Calculated properties

Formula  Space group  Method  Result  lab value
Ba2NbO2F4  I4/mmm, No. 139  r²SCAN+rVV10  D_calc 5.93 g/cm3; E_compound − E_competing phases 57 meV atom⁻¹; crystal binding energy relative to isolated atoms 5.98 eV/atom; D(E_F) 0.10 per eV per atom  -
titanium(III) oxychloride  Pmmn, No. 59  DFT (r2SCAN)  D_calc 3.12 g/cm3; E_compound − E_competing phases -15 meV atom⁻¹; crystal binding energy relative to isolated atoms 5.57 eV/atom  density = 3.14 g/cm³ (FeOCl type, 293 K, pycnometry)